Computed values

Crystal, Symmetry, Case, Method, Remark, Result
ordered Mg0.75Cd0.25Te, No. 215, "point defect W_{Mg}, an ordered alloy", r²SCAN+rVV10, -, "net atomic charge of W from Bader analysis, defect charge state +2 0.99 e; net atomic charge of W from Bader analysis, defect charge state +1 0.88 e; net atomic charge of W from Bader analysis, defect charge state -1 0.43 e"
rutile MgF2, No. 136, point defect W_{i}, r2SCAN, this charge state isn't settled, "net atomic charge of W from Bader analysis, defect charge state -1 -0.51 e"